Computed values

Formula & Symmetry & Case & Theory & Result \\
\hline
(0 1 0)-oriented Cr$_{2}$FeSe$_{4}$ surface & C2/m & 3.6 Å thick layer & r2SCAN & magnetic moment per atom 1.4 μ_B/atom \\
Al$_{7}$Cu$_{2}$La$_{2}$Ca & C2/m & neutral calcium antisite on the lanthanum site (Ca$_{La}$), 36-atom simulation cell & r2SCAN & mean radial shift ⟨Δr⟩ of the defect's first neighbours (negative if inward) -0.006 angstrom; maximum displacement of a host atom from its unrelaxed position 0.033 angstrom \\